DFT results

- Ba2MgAsP in Cmc2_1, #36, holes in the valence band: HSE06 + SOC peak relaxation-time-normalized power factor at 300 K with S at least 100 μV K⁻¹ in absolute value 6.9 ×10¹⁰ W/(m K² s)
- Zn2ScSbO6 in R3, #146, n-type conduction: HSE06 + SOC (S²σ/τ)_max at T = 300 K 2.4 ×10¹⁰ W/(m K² s), (S²σ/τ)_max at T = 600 K 6.6 ×10¹⁰ W/(m K² s), (S²σ/τ)_max at T = 900 K 12 ×10¹⁰ W/(m K² s)